DFT results

Ta2VO7 (No. 65) by r2SCAN+U+rVV10 (remark: the magnetic order is undecided) → net magnetic moment 0.00 μB per atom
Tc2ZnSi3 (No. 15) by r²SCAN → density 7.37 g/cm³, energy above competing phases 12 meV/atom, cohesive energy 5.13 eV/atom